Simulation summary

stibiocolumbite (NbSbO4), substitutional W on the Nb site (WNb)
functional: HSE06
(+1/0) charge transition level above the VBM: 2.87 eV
donor ionization energy (+1/0): 0.86 eV
acceptor ionization energy (0/−1): 3.28 eV
(0/−1) charge transition level below the CBM: 0.45 eV

Ba3SiO(011) surface (space group Imma, orthorhombic), terminated by a half-occupied layer of Ba over O, from the bulk band edges
functional: HSE06
ionisation energy: 2.0 eV

FeNiMnAl (space group I4/mmm, tetragonal), chemically disordered alloy
functional: r2SCAN
average first-neighbour Fe–Fe interatomic distance: 2.80 angstrom
average Fe–Ni nearest-neighbor distance: 2.99 angstrom
average Fe–Mn nearest-neighbor distance: 2.55 angstrom
average Fe–Al nearest-neighbor distance: 2.55 angstrom
average first-neighbour Ni–Ni interatomic distance: 2.89 angstrom
average Ni–Mn nearest-neighbor distance: 2.50 angstrom

La2Te4O11(001) surface (space group C2/c, monoclinic), terminated by a half-occupied layer of O over Te
functional: r2SCAN
surface energy σ: 0.3 J m⁻²

NdFe2Si2(101) surface (space group I4/mmm, tetragonal), terminated by a half-occupied layer of Nd over Fe
functional: r2SCAN
vertical relaxation of surface neodymium (negative towards the centre of the slab): -0.20 angstrom

Bi3AsS6 (space group Cmc21), (110) surface, ending in S over Bi
functional: r2SCAN+rVV10
vertical relaxation of surface sulfur (negative towards the centre of the slab): 0.06 angstrom

C49 ZrSi2, Mo in dilute solid solution
functional: r2SCAN
remark: it replaces Zr; with a chemical potential of -1.97 eV for the replaced atom
solution enthalpy referenced to the pure solute element: 0.31 eV

4H-SiC, F–N complex (FC–NC)
functional: HSE06
remark: F_C–N_C(+4) may not be converged
(+4/+2) charge transition level above the VBM: 0.65 eV
(+4/+2) charge transition level below the CBM: 2.49 eV